DFT results

Ti migration by the vacancy mechanism in NiAl (Pm-3m) (on Al's site, paired with a vacancy of Al) was studied in DFT-r2SCAN, where its net atomic charge of Ti from Bader analysis, lowest-energy state equals 1.42 e, its Ti magnetic moment in the lowest-energy configuration equals 0.0 μ_B, its defect-induced volume change upon relaxation, lowest-energy state equals -3.2 Å3, its minimum Ti-Ni distance in the ground state equals 2.45 Å and its minimum Ti-Al distance in the ground state equals 2.89 Å.
Within PBEsol + Landauer transport, the Σ3 (441)/(225)[1-10] asymmetric tilt grain boundary in CsCl-type RhAl (remark: the same calculation in r2SCAN missed its lab check on pure metals' clean boundaries) is found to have a Sharvin-corrected specific resistance of 3.81 fΩ m², a mean reflection coefficient for electrons arriving from the (441) grain of 61.7 %, a mean reflection coefficient for electrons arriving from the (225) grain of 63.0 % and a Landauer conductance per unit cross-sectional area of 0.1638 ×10¹⁵ S/m².
Within ωB97M(2)//PBE0-D3(BJ), the gas-phase reaction [FeCl2]2 → 2 FeCl2 (remark: a ground state's spin is unsure) is found to have a dissociation enthalpy ΔH at 298 K of 147.5 kJ/mol.
Within r2SCAN ΔSCF, the Ti-O pair (Ti_Hf–O_i) in monoclinic HfO2 (charge -2, on the O site with 3 Hf at 2.04 to 2.14 Å, atom: Ti with 7 O at 1.88 to 2.41 Å, part of the defect) (remark: such values missed their lab check, which had only other elements) is found to have a Ti 2p initial-state CLS vs. Ti_Hf (q = 0) of -0.51 eV.
the reaction AlH3* + CuI* → AlH3I* + Cu* on Al-terminated θ-CuAl2(001) was studied in harmonic transition-state theory on rev-vdW-DF2 (remark: this method missed its lab check on barriers), where its log10(kf/s⁻¹) at 200 °C, per site at unit coverages equals 6.4, its log10(kf/s⁻¹) at 300 °C, per site at unit coverages equals 7.6 and its log10(kf/s⁻¹) at 400 °C, per site at unit coverages equals 8.4.
Within DFT-PBEsol, GaN (wurtzite), La content 16.7% of cation sites ((0001) film at +2% biaxial strain, one quasi-random Ga40La8N48 cell) (remark: not checked against measurements) is found to have a static dielectric constant perpendicular to c at fixed strain of 14.08 and a static dielectric constant parallel to c at constant strain, ε∥^S of 15.83.
the gas-phase dissociation SiH2(NHMe2)⁻ (in loosely held pieces) → SiH(NHMe2) + H⁻ was studied in ωB97M-V//ωB97X-D3(BJ) (remark: not checked against measurements; the ion is at best metastable; a dipole-bound anion wouldn't show in this basis), where its 0 K dissociation energy equals 2.54 eV.
Within ωB97M-V/SMD//B3LYP-D4, Ge-H scission by F⁻(aq) (SiGe model cluster: Ge(GeH3)2(SiH3)-H) (3 further explicit waters, etchant at 1 mol/L, direct path with no adduct) (remark: this method missed its lab check; ωB97M-V's barriers for Ge and SiGe are far above those from measured etch rates) is found to have an effective activation Gibbs energy at 25 °C (maximum rise above the lowest preceding minimum, reactants included) of 176.5 kJ/mol, a log10(k_Eyring/s⁻¹) per bond at 25 °C with 1 mol/L etchant of -18.1 and a log10 of the bimolecular Eyring rate constant per bond (L mol⁻¹ s⁻¹, 25 °C, dilute limit) of -18.1.
Within rev-vdW-DF2, an interstitial H atom beneath the Al3Ta(110) surface with Al termination (1.4 H atoms/nm², most stable site 2.15 to 4.3 Å deep) is found to have a height of the hydrogen atom over the uppermost atoms of the pristine surface of -3.80 Å, a minimum H–Ta interatomic distance of 1.83 Å, a minimum H–Al interatomic distance of 1.93 Å and a Bader charge on H of -1.08 e.
Within harmonic transition-state theory on RPBE//rev-vdW-DF2, the loss of one H atom from adsorbed SiHF3 to the Mo(321) surface, leaving SiF3* and H* (remark: the path may rise further; it probably has a faster way to split; only an estimate, as no saddle converged) is found to have a log10 of the site-normalized backward rate constant in s⁻¹ at unit coverages, 300 °C of -3.6 and a log10 of the reaction probability per gas-surface collision at 300 °C of -7.9.
Within PBEsol + Landauer transport, interstitial H at the (112)[1-10] symmetric tilt grain boundary in C11b MoSi2 (4.89 solute atoms per nm²) (remark: the same calculation in r2SCAN missed its lab check on pure metals' clean boundaries; the functionals differ widely on the added resistance; may not be converged; sensitive to the cell, as the crystal has few channels) is found to have a solute-induced increase in specific grain boundary resistance of -3.3 fΩ m², a Sharvin-corrected specific resistance of 10.4 fΩ m², an average electron reflection coefficient of 60.2 % and a Landauer conductance per unit cross-sectional area of 0.05757 ×10¹⁵ S/m².
Within transition-state theory on HSE06-D3(BJ)//r2SCAN+rVV10, the reaction PH2* → PH* + H* (decomposition of an adsorbed fragment; the group's H moves to a surface Ge atom that is two bonds from its site, and its P atom bonds to a surface Ge atom that is two bonds from its site) at the two atoms of one dimer (Ge-PH2 and Ge-H) on (001)-(2×1) surface of Ge, clean away from the reaction site (2.56 nm² cell) (remark: r2SCAN+rVV10 missed its lab check on barriers; a bare dimer is flat rather than buckled in some state; a spin crossing wasn't calculated) is found to have a log10 of the rate constant in s⁻¹ at 300 °C of 1.2, a log10 of the rate constant in s⁻¹ at 400 °C of 2.9 and a log10 of the rate constant in s⁻¹ at 500 °C of 4.2.
the reaction CHCHCHCHCHO* → CHCHCHCCHO* + H* on Ir(111) was studied in RPBE//rev-vdW-DF2 (remark: not checked against measurements), where its surface reaction energy ΔE, each adsorbate in its own cell equals -0.27 eV.
SiN(C(CH3)(NCH3))(CH3) adsorbed on the Ru(10-15) surface was studied in optB88-vdW//rev-vdW-DF2 (remark: the same calculation in rev-vdW-DF2 missed its lab check), where its ΔEf [CH4(g)/NH3(g)/SiH4(g)/H2(g) reference] equals 0.13 eV.
Within r2SCAN+rVV10, a N monomer on bare ZrN(100) (remark: not checked against measurements; the program warned about an electronic state) is found to have an adsorption energy referenced to the isolated gas-phase atom (negative if bound) of -4.439 eV.
Within RPBE on r2SCAN geometries, a substitutional Si atom (SiTa) in Ta (Im-3m, No. 229) (remark: not checked against measurements) is found to have an impurity formation energy of Si with μ_Si = E_bulk(Si) of -0.44 eV.
Within HSE06 on r2SCAN+rVV10 geometries, rock salt Al0.75Sc0.25N with Be on 6.25% of the cation sites and compensating vacancies on 2.08% of the N sites (stress-free, one quasi-random Al33Sc12Be3N47 cell) (remark: not checked against measurements) is found to have a valence-band maximum relative to that of the wurtzite phase, aligned at the anions of 0.99 eV and a CBM offset from the wurtzite phase with alignment at the anions of 0.03 eV.
Within detailed balance with unit sticking on optB88-vdW//rev-vdW-DF2, SiI3N(CH3)2 adsorbed on Si-terminated Mo5Si3(110) (remark: the same calculation in rev-vdW-DF2 missed its lab check on binding energies) is found to have a log10(k_des/s⁻¹) at 200 °C of 6.9, a log10(k_des/s⁻¹) at 300 °C of 8.8 and a log10(k_des/s⁻¹) at 400 °C of 10.1.
*SiHF → *SiH + *F on NiSi2(111) (Si-terminated) was studied in harmonic transition-state theory on RPBE//rev-vdW-DF2, where its log10(k1/s⁻¹), forward step, T = 200 °C equals 4.7, its log10(k1/s⁻¹), forward step, T = 300 °C equals 6.1, its log10(k1/s⁻¹), forward step, T = 400 °C equals 7.1 and its log10 of the site-normalized backward rate constant in s⁻¹ at unit coverages, 300 °C equals 3.8.
Within DFT-HSE06, Re_Mo in free-standing monolayer 2H-MoS2 under 2% biaxial tensile strain is found to have a favoured charge state q for EF in the middle of the gap of 1 e, a highest stable charge state of 1 e and a most negative thermodynamically stable charge of 0.00 e.
A freestanding 0.41 nm (11-20) film of Os (P6_3/mmc, No. 194) (3 atomic layers) was studied in PBEsol + non-self-consistent spin-orbit coupling on rescaled r2SCAN geometries (remark: functionals differ widely on its moments), where its N(EF) equals 1.37 states/(eV atom).
Within ωB97M-V/SMD//B3LYP-D4, Ge–Si bond cleavage in GeH2(SiH3)-SiH3 (a cluster model of SiGe) by HF together with H3O⁺ in aqueous solution (3 further explicit waters, etchant at 1 mol/L, its parts already together, direct path with no adduct) (remark: this method missed its lab check; ωB97M-V's barriers for Ge and SiGe are far above those from measured etch rates) is found to have an effective activation Gibbs energy at 25 °C (maximum rise above the lowest preceding minimum, reactants included) of 239.2 kJ/mol and a decadic logarithm of the Eyring–Polanyi rate per bond in s⁻¹ at 25 °C with the pre-formed etchant complex at 1 mol dm⁻³ of -29.1.
Within r2SCAN+rVV10//rev-vdW-DF2, atomic F on O-precovered Rh(111) (11.9 O/nm²) (1.01 nm² cell) (remark: the same calculation in rev-vdW-DF2 missed its lab check on clean surfaces; the slab's lower magnetic state isn't used) is found to have an adsorption energy E_ads (negative = bound) of -3.12 eV and a change in adsorption energy relative to the clean surface (positive = weaker binding) of 0.62 eV.
CH3CHCHCCH* dissociation to CH3CCHCCH* + H* on the IrAl(110) surface exposing both Al and Ir was studied in r2SCAN+rVV10//rev-vdW-DF2 (remark: the same calculation in rev-vdW-DF2 missed its lab check), where its reaction barrier measured from the adsorbed reactant equals 0.77 eV and its ETS relative to the gas-phase reactant equals -2.47 eV.
Within detailed balance with unit sticking on optB88-vdW//rev-vdW-DF2, adsorbed SiI4 on Si-terminated tetragonal WSi2(112) (remark: the same calculation in rev-vdW-DF2 missed its lab check on binding energies; a pose with a barely broken bond is lower; some starts fell apart, so it may be short-lived) is found to have a log10(k_des/s⁻¹) at 200 °C of 7.7, a log10(k_des/s⁻¹) at 300 °C of 9.2 and a log10(k_des/s⁻¹) at 400 °C of 10.3.
Within r2SCAN+rVV10 on r2SCAN geometries, one impact of a neutral 15 eV Ar atom on pristine W(110) (incident along the normal, aimed at a point 0.1 Å from the highest W atom, on a line that passes 0.10 Å from W at the top and 1.48 Å from W 2.1 Å below the top, slab at 0 K, at the moment of the greatest force on the projectile) (remark: not checked against measurements; one trajectory, not a mean) is found to have a potential energy relative to the slab at rest and the projectile at infinity of 12.82 eV.
wurtzite AlN with La on 25% of the cation sites (stress-free, one quasi-random Al36La12N48 cell) was studied in r2SCAN+rVV10, where its Q_Bader(Al), mean equals 2.48 e, its Q_Bader(La), mean equals 1.80 e and its Q_Bader(N), mean equals -2.31 e.
Within transition-state theory on rev-vdW-DF2//r2SCAN+rVV10, the reaction Hf(NMe2)4 → Hf(NMe2)3* + NMe2* (Hf(NMe2)4 = tetrakis(dimethylamido)hafnium) at a full inhibitor layer of butanethiol (bound by BuSH → C4H9S* + ½ H2; 5.6 per nm²) on bare Cu(110) (1.08 nm² cell, gas at 10 Pa) (remark: not checked against measurements; a surface atom is drawn up, over an unknown barrier; from a constrained structure, not a true saddle; the final products' energy is unknown; the inhibitors move aside, over an unknown barrier; with estimated vibrations) is found to have a log₁₀ of the net reaction rate per surface site (s⁻¹) at 150 °C, side reactions ignored of -52.1, a log₁₀ of the net reaction rate per surface site (s⁻¹) at 250 °C, side reactions ignored of -43.2 and a log₁₀ of the net reaction rate per surface site (s⁻¹) at 350 °C, side reactions ignored of -37.1.
HfBr4(ads) on a-Al2O3, OH site density 7.2 /nm² (coverage 0.90 per nm², intact) was studied in r2SCAN+rVV10 (remark: one small patch, and a learned potential made the glass; the surface is metastable, as it has a lower form; a bond of the surface opens), where its net charge of the adsorbed species by Bader partitioning equals -0.12 e and its ΔE_vac on adsorption equals 1.56 eV.
Within PBEsol ΔSCF on r2SCAN+rVV10 geometries, an Al atom (bonded to 3 Cl, and to 3 O of the surface) of intact adsorbed AlCl3 on OH/4H-SiC(0001) (1 OH on every top-layer Si) (coverage 1.02 per nm²) (remark: not checked against measurements; an idealized termination) is found to have an Al 2p3/2 BE shift from Al with 3 bonded Cl neighbors in AlCl3 vapor of -2.92 eV.
CaPb3 (Pm-3m) (r2SCAN structure) was studied in r2SCAN with spin–orbit coupling + Boltzmann transport with a constant mean free path (remark: the same calculation in r2SCAN missed its lab check; the lattice has imaginary phonons at 295 K in one or more functionals), where its ordinary low-field Hall coefficient RH at 295 K (negative for electrons) equals -13.4 ×10⁻¹⁰ m³/C.
gaseous HfH2Cl⁺ (singlet, cation of: chlorodihydridohafnium) was studied in ωB97X-D3(BJ), where its Hf Hirshfeld charge equals 1.20 e, its q_Hirshfeld per H atom equals -0.10 e and its Cl Hirshfeld charge equals 0.00 e.